| Formula | Symmetry | Case | Method | Remark | Result |
|---|---|---|---|---|---|
| α-AlCuCl4 | - | holes | HSE06 + SOC | The holes are so heavy that they may hop rather than move in bands, which the calculation assumes | thermoelectric power (TEP) at 900 K with doping of 1e+18 per cubic centimetre 844 μV K⁻¹; thermoelectric power (TEP) at 900 K with doping of 1e+19 per cubic centimetre 646 μV K⁻¹; thermoelectric power (TEP) at 900 K with doping of 1e+20 per cubic centimetre 448 μV K⁻¹; thermoelectric power (TEP) at 900 K with doping of 1e+21 per cubic centimetre 253 μV K⁻¹ |
| Sr2BiVO6 | Cmc21 | - | DFT (r2SCAN) | - | powder SHG coefficient 1.31 pm/V; largest second-harmonic generation d coefficient for all-parallel polarisations 2.47 pm/V; Miller δ 0.072 pm/V |